{"formula": "α-Hf2O9P2(001) surface", "sg": "C2/m", "case": "HfO3 termination above OP, from the bulk band edges", "xc": "HSE", "conduction band minimum below the vacuum level [eV]": 0.70}
{"formula": "Ba3In2P4O16(010) surface", "sg": "P2_1/c", "case": "2 O termination above O, from the bulk band edges", "xc": "HSE", "conduction band minimum below the vacuum level [eV]": 1.72}
{"formula": "Be2Si2As3P(11-1) surface", "sg": "C2", "case": "BeSiAsP termination above SiAs, from the bulk band edges", "xc": "r²SCAN", "conduction band minimum below the vacuum level [eV]": 4.22}
{"formula": "AlHg2CuSe4(102) surface", "sg": "I-4", "case": "Se termination above CuHg2AlSe2, from the bulk band edges", "xc": "HSE", "conduction band minimum below the vacuum level [eV]": 4.90}
{"formula": "GaZn3YBaO7(10-10) surface", "sg": "P6_3mc", "case": "half a plane of O termination above BaYZn, from the bulk band edges", "xc": "r²SCAN", "conduction band minimum below the vacuum level [eV]": 2.65}
{"formula": "PtCeBa2O6(110) surface", "sg": "Fm-3m", "case": "2 O termination above Ba2CePtO2, from the bulk band edges", "xc": "r²SCAN", "conduction band minimum below the vacuum level [eV]": 4.22}
{"formula": "zinc-blende GaN(110) surface", "sg": "F-43m", "case": "GaN termination above GaN, from the bulk band edges", "xc": "HSE", "conduction band minimum below the vacuum level [eV]": 3.52, "lab value": "GaN (P63mc): electron affinity = 4.1 eV"}
{"formula": "Ba2Ti6O13", "sg": "C2/m", "case": "(001) surface, ending in Ba (out of BaTi) over O, from the bulk band edges", "xc": "r²SCAN+U", "conduction band minimum below the vacuum level [eV]": 1.46}